an O vacancy with added N near the interface of amorphous SiO2 on amorphous InGaZnO4 (0.8 Å into the amorphous InGaZnO4 from interface 1) was studied in hybrid DFT (HSE06) (remark: one site in one model; a lower structure may be missing; includes a wider rearrangement of the stack; an unsure charge correction; not checked against measurements), where its binding energy (positive if bound) relative to a free N atom (Fermi level at the VBM of amorphous InGaZnO4) equals 10.07 eV and its binding energy (positive if bound) relative to a free N atom (Fermi level at mid-gap of amorphous InGaZnO4) equals 6.14 eV.
Within HISS, an N-containing O vacancy near the Al$_2$O$_3$ interface with the 4H-SiC(0001) face (d = 0.8 Å into a-Al$_2$O$_3$ from interface 1, 4H-SiC(0001) Si face / a-Al$_2$O$_3$) (remark: one site in one model; includes a wider rearrangement of the stack; not checked against measurements) is found to have a binding energy (positive if bound) relative to a free N atom (charge 0 before and after) of 5.70 eV, a binding energy (positive if bound) relative to a free N atom (Fermi level at mid-gap of 4H-SiC) of 6.29 eV and a binding energy (positive if bound) relative to a free N atom (Fermi level at the CBM of 4H-SiC) of 8.13 eV.